(101)-oriented monoclinic ScV2O6 surface (space group P21/m), on: cation / r²SCAN+U / E_ads (CO, metal/metalloid ion site) -0.61 eV
(101)-oriented orthorhombic CaNbO3 surface / r²SCAN+rVV10 / specific surface energy 1.54 J/m^2
orthorhombic Cs2CoO3 (space group Cmce) / r²SCAN / volume per atom 21.6 Å³ per atom
orthorhombic La3Ru2Sn3 (space group Cmcm) / r²SCAN / formation energy per atom -0.59 eV per atom
BeIn2Se4 (space group I-42m) / r²SCAN+rVV10 / volume per atom 25.7 Å³ per atom
cubic Sr3Ni4Zn4 (space group I-43m) / r²SCAN / volume per atom 19.4 Å³ per atom
tetragonal MgCd2ZnTe4 (space group I-4) / rev-vdW-DF2 / density 5.13 g cm⁻³ / E_compound − E_competing phases 7 meV atom⁻¹
Sc2Ni3Si (space group P63/mmc) / r²SCAN / compression modulus 156 GPa